Simulation summary

WC run on Cu4Co5 in #139 finished: N(E) within ~0.2 eV of EF = 1.086 states/eV per atom, near-EF spin polarization = -71.03 %, largest local spin magnetic moment μ_spin = 1.703 μ_B